We ran r2SCAN+U on F₂NaO₄SV (space group #14) (element: Na) and found that its calculated band gap after complete Na removal is 1.62 eV.